DFT results

* Bi2Se3 in P31c: DFT-HSE06 (remark: doubtful) hole mass (harmonic mean over directions) 0.491 m_e [measured: Bi2Se3 (R-3m): hole mass = 0.12 m_e]